Computed values

| compound | space group | system | theory | remark | ⁶⁹Ga isotropic hyperfine coupling [MHz] | anisotropic part (A∥ − a<sub>iso</sub>)/2 of the ⁶⁹Ga hyperfine interaction [MHz] |
|---|---|---|---|---|---|---|
| wurtzite GaN | P63mc | interstitial Rh, charge +1, spin 1, about C3v symmetry, nucleus: Ga with 4 N at 1.84 to 2.13 Å and 1 Rh at 2.30 Å, 2.3 Å from the atom with the most spin, mean of 3 alike | r2SCAN on HSE06 geometries | the isotropic part lacks core polarization; in a test radical the isotropic part was over 25% off the all-electron value | -30.7 | 1.35 |
| β-Ga<sub>2</sub>O<sub>3</sub> | - | Fe-S pair (Fe<sub>Ga</sub>–S<sub>O</sub>), charge 0, spin 5/2, on the O site with 3 Ga at a mean 1.91 Å and the Ga site with 6 O at a mean 2.00 Å, about C1 symmetry, nucleus: Ga with 4 O at 1.83 to 1.86 Å, 3.35 Å from the atom with the most spin | DD-PBE0 on HSE06 geometries | the isotropic part lacks core polarization | 5.47 | 0.70 |